r2SCAN+rVV10//rev-vdW-DF2 run on the reaction cyclo[C(CHC)CH(O)CHCHCHCH]* + O* → cyclo[C(CHC)CH(O)CCHCHCH]* + OH* on Ru(10-15) (remark: not checked against measurements) finished: reaction energy (each species adsorbed separately) = 0.82 eV
RPA@PBEsol//r2SCAN+rVV10 run on SiH4 on O-precovered Mo(110) (half monolayer, threefold hollows, 2×1 periodicity), coverage 0.89 per nm², intact (remark: not checked against measurements; at best metastable, as a reacted form is lower in r2SCAN+rVV10) finished: adsorption energy (negative if bound) = -0.28 eV
PW6B95-D3(BJ)//ωB97X-D3(BJ) run on gas-phase reaction Si(CH3)3(NHSi(CH3)3) + Si(OH)(OSiH3)3 → Si(CH3)3(OSi(OSiH3)3) + Si(CH3)3(NH2), second reactant: a molecular model of a lone silanol; surface modeled: silica (remark: not checked against measurements) finished: reaction enthalpy at 298 K = -62.3 kJ/mol
r2SCAN run on alpha-quartz silica (space group No. 154), tellurium substituting for oxygen, net spin 1 μB at charge +1 and 0 μB at charge 0 finished: mass-weighted displacement ΔQ between the charge states (+1/0) = 2.06 amu^½ Å, largest displacement of an atom between the charge states (+1/0) = 0.16 Å
HSE06 run on rock-salt nickel hydride, r2SCAN structure finished: product ρλ of resistivity and mean free path (constant mean free path) = 7.08 ×10⁻¹⁶ Ω m²
r2SCAN with semicore states run on amorphous In-Ga-Zn-O (In:Ga:Zn = 3:1:2), In atom (bonded to 6 O at 2.14 to 2.24 Å), defect-free, quenched sample 2 (remark: such values missed their lab check, which had only other elements; a learned potential made the glass) finished: quadrupole coupling C_Q of ¹¹⁵In = 160 MHz
r2SCAN ΔSCF run on amorphous In-Ga-Zn oxide (In:Ga:Zn = 3:1:1), O atom (neighbours Ga at 1.82 Å (which has 4 O), In at 2.07 Å (5 O), In at 2.09 Å (6 O)), defect-free, quenched sample 4 (remark: not checked against measurements; a learned potential made the glass) finished: core-level O 1s binding-energy shift (relative to its element's mean in the defect-free film) = 0.22 eV
scalar-relativistic CCSD(T) run on pair of neutral Ca and Ge atoms in vacuum, lowest electronic state found, spin-unrestricted (remark: unlike r2SCAN's) finished: net number of unpaired spins (0.5 Å apart) = 2, net number of unpaired spins (0.9 Å apart) = 0.00